Calculated properties

Within DFT (LDA), KInBr₃ (space group P-3) is found to have a calculated largest energy gap near the Fermi level of 2.268 eV and a calculated E_gap (HOMO-LUMO) of 2.268 eV.
An antimony atom occupying a mercury lattice site (SbHg) (site 2 of 2) in CuHgSeBr (space group Pmma) (substituted fraction x = 1/8) was studied in DD-RSH-CAM, where its calculated largest energy gap near the Fermi level equals 1.661 eV and its calculated E_gap (HOMO-LUMO) equals 0.000 eV.
Within MS1, BaLaCuS₂Se (space group Cmcm) is found to have a calculated largest energy gap near the Fermi level of 1.581 eV and a calculated E_gap (HOMO-LUMO) of 1.581 eV.
A gallium atom occupying an indium lattice site (GaIn) in delafossite copper indium oxide (space group R-3m) (substituted fraction x = 1/7) was studied in DFT (LDA), where its calculated largest energy gap near the Fermi level equals 0.276 eV and its calculated E_gap (HOMO-LUMO) equals 0.276 eV.
A neutral As-on-Sb antisite in In4PAs2Sb (space group P-42m) (32-atom cell) was studied in HISS, where its calculated largest energy gap near the Fermi level equals 0.567 eV and its calculated E_gap (HOMO-LUMO) equals 0.567 eV.
In₅Al₂N₂P₅ (space group Imm2) was studied in DFT-HSE06, where its calculated largest energy gap near the Fermi level equals 0.551 eV and its calculated E_gap (HOMO-LUMO) equals 0.551 eV.
A neutral oxygen vacancy (VO) (site 3 of 3) in Sr₃IrO₆ (space group P2₁/c) (40 atoms/cell) was studied in HSE12 (remark: not the ground state; doubtful), where its calculated largest energy gap near the Fermi level equals 0.780 eV.
A sulfur atom occupying an oxygen lattice site (SO) (site 2 of 3) in zinc tantalate (space group Imm2) (substituted fraction x = 1/24) was studied in DSH, where its calculated largest energy gap near the Fermi level equals 3.488 eV and its calculated E_gap (HOMO-LUMO) equals 3.488 eV. As measured, undoped ZnTa2O6 (Pbcn) has a band gap of 4.36 eV.